DFT results

Calculations on an O atom (bonded to 2 In, 1 Ga and 1 Zn at 1.89 to 2.24 Å) in a-InGaZnO4 (cooling rate 270 K/ps) (pristine, quenched model 2) with r2SCAN (remark: such values missed their lab check; a learned potential made the glass) yield a ¹⁷O quadrupole coupling C_Q (eQV_zz/h) of 2.21 MHz and a quadrupolar asymmetry of 0.87.